RbLiSe (space group P4/nmm, no. 129) by PBE0@PBE => calculated VBM–CBM gap 4.10 eV
brookite titanium(IV) oxide, uniaxial strain ε = -0.75% along [100] by B3PW91 => calculated VBM–CBM gap 4.07 eV; vs expt.: unstrained TiO2 (brookite, Pbca): band gap = 3.0 eV